Computed values

Crystal, Case, Functional, Remark, Shortest distance from the molecule's Mo to an inhibitor's O [Å], Height of the precursor's Mo above the undisturbed layer's top heavy atom [Å], Net Bader charge of the adsorbed molecule [e]
amorphous Al2O3 surface with an OH density of 7.2 nm⁻², "MoCl5 adsorbed on a full inhibitor layer of acetic acid (bound by AcOH + OH* → C2H3O2* + H2O; 5.4 per nm²), less one molecule per cell,, slab cell with a surface area of 1.11 nm²", r2SCAN+rVV10, one patch of a glass that a learned potential made; the reference layer relaxed to a lower form; the slab has a lower form, 2.01, 0.0, -0.23